First-principles data

r²SCAN+SOC gives EuCu2Sn2 (space group C2/m) (on the lattice of CaCu2Sn2) (remark: doubtful) a density of states within about 0.2 eV of the Fermi energy of 1.066 states/eV per atom.
DFT (r2SCAN) gives Sc<sub>2</sub>AgGa<sub>3</sub> intermetallic (space group Pmm2) (at a pressure of 4 GPa) a softest optical mode frequency at q = 0 (negative if unstable) of 84.49 cm⁻¹.
MS-B86bl predicts that SrAu<sub>2</sub>Al<sub>3</sub> intermetallic (space group P6/mmm) has an atomic volume of 20.2 Å³/atom.
DFT (LDA) gives La<sub>2</sub>AsSb (space group P4/mmm) an atomic volume of 30.6 Å³/atom.